DFT results

formula & space group & system & functional & G-modulus [GPa] & E [GPa] \\
\hline
cubic Ni$_{4}$Zn$_{3}$As (nickel zinc arsenide) & Im$\bar{3}$m, no. 229 & - & r2SCAN & 34 & 97 \\
BaCaAuBi & F-43m & no spin & r2SCAN+rVV10 & 11 & 31 \\
monoclinic Cu$_{2}$Mn$_{3}$O$_{8}$ (copper manganese oxide) & C2/m, no. 12 & - & r2SCAN & 76 & 196 \\
cubic ordered Mg$_{0.5}$Zn$_{0.5}$Au & Fm$\bar{3}$m, no. 225 & - & PBE & 23 & 64 \\